DFT-LDA gives Cu2CrS4 in P-42m (remark: without LO-TO splitting) a highest zone-center phonon of 490 cm-1. DFT (r2SCAN) gives Li3TaTe4 in P-43m a hole mass (harmonic mean over directions) of 1.190 m_e. TM predicts that CoFePt2 in I-4m2 (remark: not the ground state) has a formation energy of -0.06 eV/atom. hybrid DFT (HSE06) predicts that Al2Ga3N3Sb2 in R3m has a volume of 16.8 Å³/atom. hybrid DFT (HSE06) gives tin(II) selenide in I4/m a computed band gap of 1.30 eV. Measurements on SnSe (Pnma) find a band gap of 0.9 eV (approximate). DFT (r2SCAN) predicts that magnesium germanium phosphide in I-42d (uniaxially strained by +0.8% along [001]) has a computed smallest direct gap of 1.791 eV. Measurements on unstrained MgGeP2 (sphalerite, F-43m) find a band gap of 2.0 eV. hybrid DFT (HSE06) predicts that O5RuW in I4mm has a density of states within about 0.2 eV of the Fermi level of 0.178 states/eV per atom, a spin polarisation near the Fermi level of -99.86 % and a largest spin moment on one atom of 1.134 μB. PET-OMAD-S (machine-learned potential) gives C4SiV2W in P3m1 a volume of 11.3 Å³/atom. hybrid DFT (HSE06) predicts that BaC2O6Sr in Pm (remark: doubtful: it includes the strain energy of another functional's geometry) has an energy of mixing from BaCO3 and SrCO3 in the P21/m structure of 9.555 meV/atom. PET-OMat-S (machine-learned potential) predicts that Fe2CoGe in P4/mmm has a formation energy of -0.10 eV/atom. DFT (r2SCAN) predicts that Ge2HfO8Zr in Cm has a lowest optical phonon at the zone centre (negative if imaginary) of 91.63 cm⁻¹, a mean electronic relative permittivity of 3.916 and a long-wavelength refractive index (mean over directions) of 1.979. PET-MAD-S 1.6 (machine-learned potential) gives TiV2Ru in Immm a bulk modulus of 175 GPa.